First-principles data

With r2SCAN+rVV10, we obtain for BaCuScSe3 (P21/m) an energy above the hull (EAH) of 27 meV per atom, an E_coh of 4.84 eV/atom and a ρ of 5.41 g/cm3.